| compound | system | method | remark | minimum segregation energy over all sites, relative to the most stable bulk Mo site (negative if bound) [eV] |
|---|---|---|---|---|
| Ag solute at the Σ5 (210)[001] STGB in bcc Mo | GB solute coverage = 1.13 atoms nm⁻² | RPBE | the same calculation in r2SCAN missed its lab check | -1.14 |